DFT results

With PBEsol, we obtain for BeOsSi [I4mm] a directionally averaged long-wavelength refractive index of 3.977.